* KAlSTe [I2₁2₁2₁, no. 24]: r2SCAN+D3(BJ) (remark: doubtful: it includes the strain energy of another functional's geometry) formation energy per atom -1.19 eV per atom
* CsLuTe2 [R-3m]: DFT (PBEsol) formation energy per atom -1.32 eV per atom
* Ca3Lu4O9 [R3]: MS1 (remark: doubtful: it includes the strain energy of another functional's geometry) formation energy per atom -3.35 eV per atom
* Ba3LaRuZnO8 [Amm2]: hybrid DFT (HSE06) formation energy per atom -2.39 eV per atom
* CaPdNiP₂ [I4̄m2, no. 119]: DFT (LDA) (remark: doubtful: it includes the strain energy of another functional's geometry) formation energy per atom -0.92 eV per atom
* Ag₂SnFCl₅ [I4mm, no. 107]: PET-MAD-S 1.6 (machine-learned potential) formation energy per atom -1.03 eV per atom
* Ti₃MoCo₂Si₃ [Amm2, no. 38]: SevenNet-l3i5 (machine-learned potential) formation energy per atom -0.78 eV per atom
* Rb₂Na₂Pb₄Sb₃As [Cm, no. 8]: PET-MAD-S 1.6 (machine-learned potential) formation energy per atom -0.41 eV per atom
* Ni₃Cu [Imm2, no. 44]: DFT (r2SCAN) formation energy per atom 0.06 eV per atom
* BaRhZn2 [R3m]: hybrid DFT (HSE06) (remark: doubtful: it includes the strain energy of another functional's geometry) formation energy per atom -0.39 eV per atom
* AuSn₃Sb [P2₁/c, no. 14]: MS-B86bl (remark: doubtful: it includes the strain energy of another functional's geometry) formation energy per atom -0.04 eV per atom
* HgB₂C₈N₈ [P3̄m1, no. 164]: MACE-MPA-0+D3(BJ) (machine-learned potential) formation energy per atom 0.30 eV per atom
* InGaAl₈N₁₀ [P4/m, no. 83]: hybrid DFT (HSE06) formation energy per atom -1.01 eV per atom
* Mn₅Fe₂Ni₃ [Cmmm, no. 65]: SevenNet-0 (machine-learned potential) formation energy per atom -0.01 eV per atom
* Bi₂Sb₆Te₉S₃ [Pm, no. 6]: DFT (PBEsol) formation energy per atom -0.14 eV per atom
* TaW₂S₆ [Cm, no. 8]: PET-OMAD-S (machine-learned potential) (remark: doubtful: it includes the strain energy of another functional's geometry) formation energy per atom -0.99 eV per atom
* SrCa2Cu3O6 [C2/m]: DFT (r2SCAN) formation energy per atom -1.96 eV per atom
* CdSiAsP [I2₁2₁2₁, no. 24]: r2SCAN+D4 (remark: doubtful: it includes the strain energy of another functional's geometry) formation energy per atom -0.23 eV per atom
* MgCd4Zn3S8 [P3m1]: DFT (r2SCAN) formation energy per atom -0.94 eV per atom
* ZrPtSi2 [Cmcm]: r2SCAN+SOC (remark: doubtful: it includes the strain energy of another functional's geometry) formation energy per atom -0.88 eV per atom
* In3Te [Pnma]: DFT (PBEsol) formation energy per atom -0.11 eV per atom
* Ru₂Pt₃ [R3̄m, no. 166]: hybrid DFT (HSE06) (remark: doubtful: it includes the strain energy of another functional's geometry) formation energy per atom 0.00 eV per atom
* Zr₄CoNi₃Si₄ [Pm, no. 6]: DFT (PBEsol) formation energy per atom -0.97 eV per atom
* ZrAuAl2 [Cmcm]: rMS-RPBEl (remark: doubtful: it includes the strain energy of another functional's geometry) formation energy per atom -0.62 eV per atom
* MnFe₇ [I4/mmm, no. 139]: hybrid DFT (HSE06) (remark: doubtful: it includes the strain energy of another functional's geometry) formation energy per atom 0.27 eV per atom
* CdBe₂S₃ [Cc, no. 9]: PET-OMAD-S (machine-learned potential) formation energy per atom -0.91 eV per atom
* SrNiSi₂ [R3m, no. 160]: hybrid DFT (HSE06) (remark: doubtful: it includes the strain energy of another functional's geometry) formation energy per atom -0.50 eV per atom
* Ta₄Nb₃C₇ [R3̄m, no. 166]: rMS-RPBEl (remark: doubtful: it includes the strain energy of another functional's geometry) formation energy per atom -0.59 eV per atom
* YClBr₂ [C2/m, no. 12]: PET-MAD-S 1.6+D3(BJ) (machine-learned potential) formation energy per atom -2.47 eV per atom
* Y₃Ru₂Ni [P4/mmm, no. 123]: DFT (PBEsol) formation energy per atom -0.31 eV per atom
* Y₄Sb₂PBi [P4/mmm, no. 123]: DFT (PBEsol) formation energy per atom -1.19 eV per atom
* Bi₄STe₄Se [Cm, no. 8]: r2SCAN+D3(BJ) formation energy per atom -0.32 eV per atom